First-principles data

r2SCAN gives SrPb₂Se₃ in Immm a mean electron mass of 0.22 m_e.